Simulation summary

When a-Si–Ge–Ca–O (28.1 at.% Si, 3.4 at.% Ge, 2.7 at.% Ca and 65.8 at.% O) is calculated with r²SCAN (remark: a learned potential made the glass), the dielectric constant κ (static) is 4.75.

When a-In–Ga–Zn–O (21.7 at.% In, 14.7 at.% Ga, 4.5 at.% Zn and 59.1 at.% O) is calculated with r2SCAN+rVV10 (remark: a learned potential made the glass), the mass density is 6.203 g/cm^3, the elastic modulus (E) is 107 GPa, the average cation CN is 5.11, the average bond length d_avg is 2.059 Å and the energy of formation from the elements is -1.84 eV atom⁻¹.

When a-InAsSbS (atomic ratio In:As:Sb:S = 13:39:17:31) is calculated with r2SCAN with HSE06's shift (remark: a learned potential made the glass), the refractive index n at λ = 1550 nm is 4.027.

We ran r2SCAN+rVV10 on a-GeTeSe (atomic ratio Ge:Te:Se = 24:26:50) (remark: a learned potential made the glass) and found that its mass density is 4.562 g/cm^3, its elastic modulus (E) is 16.0 GPa, its CN_avg is 2.50, its average bond length d_avg is 2.467 Å and its energy of formation from the elements is -0.107 eV atom⁻¹.

We ran r2SCAN with HSE06's shift on a-Ta–Hf–Zr–O (16.8 at.% Ta, 8.9 at.% Hf, 4.9 at.% Zr and 69.5 at.% O) (remark: a learned potential made the glass) and found that its theoretical Tauc optical gap is 4.73 eV and its refractive index n at λ = 633 nm is 2.140.

When amorphous As33Sb18S49 is calculated with HSE (remark: a learned potential made the glass), the theoretical electronic band gap ignoring tail states is 2.21 eV.

We ran r2SCAN with HSE06's shift on a-SbSeS (atomic ratio Sb:Se:S = 40:47:13) (remark: a learned potential made the glass; this method failed a lab check: Tauc gap, between like materials) and found that its theoretical Tauc optical gap is 1.45 eV.

When a-Si–Al–O–N (31.5 at.% Si, 6.9 at.% Al, 38.2 at.% O and 23.4 at.% N) is calculated with r²SCAN (remark: a learned potential made the glass), the form. energy is -2.139 eV atom⁻¹.

When a-GeAsTeSe (atomic ratio Ge:As:Te:Se = 47:14:31:8) is calculated with r2SCAN with HSE06's shift (remark: a learned potential made the glass; this method failed a lab check: Tauc gap, between like materials), the theoretical Tauc optical gap is 0.464 eV.

When a-Ti–Hf–O (27 at.% Ti, 6.3 at.% Hf and 66.7 at.% O) is calculated with r²SCAN (remark: a learned potential made the glass), the dielectric constant κ (static) is 28.6.

We ran r2SCAN with HSE06's shift on a-SiAsSe (atomic ratio Si:As:Se = 15:7:78) (remark: a learned potential made the glass; this method failed a lab check: Tauc gap, between like materials) and found that its theoretical Tauc optical gap is 1.81 eV.

When amorphous Hf91Zr9 oxynitride with 35% N is calculated with r2SCAN+rVV10 (remark: a learned potential made the glass), the mass density is 9.595 g/cm^3, the elastic modulus (E) is 166 GPa, the average cation CN is 6.09, the average bond length d_avg is 2.132 Å and the energy of formation from the elements is -2.98 eV atom⁻¹.